Simulation summary

[r2SCAN+rVV10] β-phase Si3N4(0001) with 6.0 OH and 6.0 NH per square nanometre and HF adsorbed on it, coverage 0.67 per nm², intact (remark: the surface is metastable, as it has a lower form): E_def,surf = 0.19 eV, deformation energy of the adsorbate = 0.05 eV, interaction energy (E_int) of the distorted fragments, adsorbate and surface = -0.82 eV, nonlocal dispersion component of E_ads = -0.07 eV, change in zero-point energy upon adsorption = 0.08 eV, maximum harmonic frequency of the adsorbate = 3172 cm^-1
[r2SCAN with half a core hole] underdense amorphous InGaZnO4 of density 4.75 g/cm³, O atom (neighbours Ga at 1.84 Å (which has 4 O), Zn at 1.94 Å (4 O), In at 2.14 Å (5 O)), defect-free, quenched sample 1, 1 eV broadening, energy scale calibrated to ZnO's measured peak (remark: such values missed their lab check; a learned potential made the glass): O K-edge XANES peak energy (peak 5 of 5) = 546.0 eV
[r2SCAN on r2SCAN+rVV10 geometries] Zr in place of Hf at the 180° domain wall on (010) in polar orthorhombic (Pca21) Hf0.5Zr0.5O2, with the tetragonal pattern kept and the polar layers in register, cations ordered in planes that alternate along c, at -2% biaxial strain across the polar axis, charge 0, defect at (0, 0, 0) of the non-polar parent's cell, one defect per 53 Å² of wall, wall moving with oxygen staying in its cation tetrahedron (remark: not checked against measurements; corrected for a drift in the clean cell's energy): energy barrier for the domain wall to step through the defect in the easier direction = 0.077 eV, E_a for the wall step through the defect, harder direction = 0.126 eV, ΔE_barrier for the DW to pass the defect, overall, easier direction = 0.150 eV, overall activation energy for the domain wall to cross the defect, harder direction = 0.155 eV
[r2SCAN-D4//ωB97X-D3(BJ)] gaseous allyl, name: allyl radical (remark: this method's mean absolute error is over its lab check's limit): AEA = 0.34 eV
[r2SCAN+rVV10] BaZrO3 with the perovskite structure, (110) film at +2% biaxial strain, space group Ibam (remark: not checked against measurements): effective number of neighbours coordinating zirconium = 6, maximum deviation of zirconium from its ideal crystallographic position = 0.00 Å, maximum deviation of oxygen from its ideal crystallographic position = 0.10 Å
[HSE06 hybrid DFT] low quartz (O2Si), Na interstitial, with the pure elements as reservoirs (remark: a lower state may be missing; not checked against measurements): energy of defect formation with the Fermi level at the gap centre = -0.88 eV, energetically most favorable charge state, Fermi level halfway between VBM and CBM = 1 e, formation energy E_f of the defect with charge +1 for a Fermi level at the top of the valence band = -4.79 eV, formation energy E_f of the defect with charge 0 for a Fermi level at the top of the valence band = 2.85 eV
[r2SCAN+rVV10] wurtzite AlN doped with 8.33% Y on the cation sites, (0001) film at -3% biaxial strain, one quasi-random Al44Y4N48 cell (remark: this method missed its lab check): squared thickness-mode coupling factor k_t² = 3.7 %
[transition-state theory on r2SCAN+rVV10] clean (0001) surface of ruthenium, reaction [C4H10O3P]H* + HfCp(NMe2)3 → [C4H10O3P]Hf(C5H5)(NMe2)2* + HNMe2 (HfCp(NMe2)3 = (cyclopentadienyl)tris(dimethylamido)hafnium) at a full inhibitor layer of butylphosphonic acid (bound by BuPO3H2 → PC4H10O3* + ½ H2; 5.7 per nm²), 1.57 nm² cell, gas at 10 Pa (remark: not checked against measurements; from a constrained structure, not a true saddle; its electronic state is in doubt; the reference layer relaxed to a lower form; with estimated vibrations): Arrhenius E_a of the reaction from the adsorbed state at 250 °C = 6.10 eV, log10 A (s⁻¹), reaction from the adsorbed state, 250 °C = 8.4, decadic logarithm of the rate coefficient in s⁻¹ for reaction out of the adsorbed state at 250 °C = -50.4, log10 of the reactive sticking coefficient at 250 °C = -63.4
[ωB97M-V/SMD//B3LYP-D4] second transition state in the aqueous cleavage of the Si-O bond of Si(OH)3-OCH3 (a cluster model of deposited SiO2) by HF2⁻, 3 further explicit waters, etchant at 1 mol/L, associative path; at this point: H transfer: Wiberg bond index of the Si–O bond to the leaving group = 0.47, intrinsic atomic orbital partial charge on the central silicon atom = 1.91 e, leaving O atom charge (IAO) = -0.66 e
[r2SCAN+rVV10//rev-vdW-DF2] conversion of cyclo[CH(SiCl2)CHCHCHCH](ads) to Cp(ads) and SiCl2(ads) on TiSi(210) terminated by silicon (cell setting b < c < a) (remark: the same calculation in rev-vdW-DF2 missed its lab check; the saddle has no imaginary mode on a rigid slab; the saddle is mainly another motion than the bond's breaking): activation energy (E_a) relative to the adsorbed reactant state = 0.40 eV
[ωB97X-D3(BJ)] gaseous Cu(hfac), hfac: hexafluoroacetylacetonate: molecular dipole moment = 3.05 D
[LAK on r2SCAN geometries] a-In-Zn-O (cation ratio In:Zn = 2:1), O atom (bonded to 2 In and 2 Zn; 2.79 Å from the defect) at an O vacancy holding two H (charge +2; as one H on metal and a hydroxyl; the missing O was bonded to 2 In and 2 Zn; nearest metals In at 2.0 Å, Zn at 2.1 Å, In at 2.7 Å, Zn at 3.3 Å and Zn at 3.4 Å) (remark: such values missed their lab check; a learned potential made the glass): ¹⁷O C_Q = -1.89 MHz